Simulation summary

1. GeLaNi$_{2}$Si (110) in I4mm, 8.2 Å thick: r²SCAN (remark: doubtful: it includes the strain energy of another functional's geometry) surface energy 1.40 J/m2
2. NbW (010) in Cmmm, 11.2 Å thick: r²SCAN work function 4.68 eV
3. ordered WS$_{0.5}$Se$_{1.5}$ in P2/m, 2D slab, 1L: PBE+D3(BJ) (remark: doubtful) ionization potential 5.03 eV
4. ordered SnSSe$_{0.5}$Te$_{0.5}$ in P3m1, (0001) biaxial strain ε$_{∥}$ = -0.75%, ordered-cell indexing: PBEsol+D3(BJ) density of states within about 0.4 eV of the Fermi level 0.262 states/eV per atom
5. Ge7C in P3m1, (11-20) surface, 5.7 Å film: r²SCAN (remark: doubtful: it includes the strain energy of another functional's geometry) surface energy 0.67 J/m2
6. GaP in P3m1, substitutional tin impurity at the gallium site, +0.75% (0001) epitaxial strain, dopant fraction 1/18: PBE lattice constant a 3.909 Å, lattice constant c 6.381 Å, mean distance from the doped site to its 4 nearest neighbours 2.545 Å, change in volume per atom 0.110 %
7. ordered In$_{0.25}$Ga$_{0.75}$Sb in P$\bar{4}$3m: PET-OMAD-S (machine-learned potential) shear modulus (Hill average) 25.14 GPa, Young's modulus (Hill average) 64.15 GPa, highest zone-centre vibration of the computed cell 206.7 cm⁻¹, energy of mixing from InSb and GaSb in the F-43m structure 11.88 meV/atom, Poisson's ratio (Hill average) 0.276, Vickers hardness (empirical estimate) 3.796 GPa
8. ordered In$_{0.5}$Al$_{1.5}$O$_{3}$ in R3, substitutional zinc impurity at the indium site, 1 out of 4: PBE net spin moment of the cell 1 μB, largest spin moment on one atom 0.081 μB
9. AsNa$_{3}$Se$_{4}$ (100) in P$\bar{4}$2$_{1}$c, 11.1 Å thick: PBE surface energy 0.21 J/m2
10. Y2PCl3 in P4/mmm, neutral Y vacancy, 24-atom cell, from the pure elements: PBEsol formation energy 5.44 eV
11. NbPt$_{2}$ (010) in Immm, 9.9 Å thick: PBE mean distance to the nearest neighbour 2.766 Å, distance between the film's outermost nuclei 7.966 Å, shortest distance between two atoms 2.725 Å
12. PbSnTe$_{4}$Tl$_{2}$, (100)-oriented slab, approximately 7 Å in thickness, {0001}-oriented in the parent hexagonal frame, rubidium in place of the outermost thallium: PBEsol work function 1.70 eV
13. ordered HfGe$_{0.5}$Si$_{0.5}$O$_{4}$ in I$\bar{4}$, neutral oxygen vacancy (next to 1 Ge), relative to the pure elements, supercell of 24 atoms: PBEsol (remark: doubtful) formation energy 4.07 eV
14. GaS$_{8}$V$_{4}$ (001) in F$\bar{4}$3m, 9.6 Å thick: PBEsol surface energy 0.39 J/m2
15. Si$_{4}$TaTi in F222, substitutional zirconium impurity at the titanium site, 1 out of 6: r2SCAN+D3(BJ)-ATM (remark: doubtful: it includes the strain energy of another functional's geometry) substitution energy 0.23 eV
16. beta-N$_{4}$Si$_{3}$, substitutional gallium impurity at the silicon site, with 8.33% gallium: PBE+D4 (remark: doubtful) net spin moment of the cell 0.000 μB, largest spin moment on one atom 0.000 μB
17. BiRb$_{3}$, (0001)-oriented slab, approximately 12 Å thick, with Na on the outermost Rb sites: PBE (remark: doubtful) work function 3.08 eV
18. ordered CdS$_{0.6}$Se$_{0.2}$Te$_{0.2}$ in R3m: PBEsol volume 27.2 Å³/atom
19. AuCu$_{2}$Sn (100) in Ama2, 6.5 Å thick: PBE work function 4.57 eV
20. Ni3Fe in I4/mmm, (100) surface, 7.0 Å film: PBEsol mean distance to the nearest neighbour 2.411 Å, distance between the film's outermost nuclei 5.152 Å, shortest distance between two atoms 2.403 Å
21. CoOsSb$_{4}$ (110) in P2/m, 5.6 Å thick: PBE (remark: doubtful: it includes the strain energy of another functional's geometry) surface energy 0.60 J/m2
22. GeMnSn (100) in P4/nmm, 8.6 Å thick: PBE (remark: not the ground state) density of states within about 0.2 eV of the Fermi level 0.728 states/eV per atom, spin polarisation near the Fermi level -14.62 %, largest spin moment on one atom 2.542 μB
23. MoN$_{2}$Nb in P$\bar{6}$m2: optB88-vdW density of states within about 0.4 eV of the Fermi level 0.414 states/eV per atom
24. Cl$_{2}$Co in C2/m, neutral cobalt vacancy, cell size N$_{atoms}$ = 36: rVV10 mean outward shift of the defect site's first shell of neighbours 0.105 Å, largest shift of a host atom 0.180 Å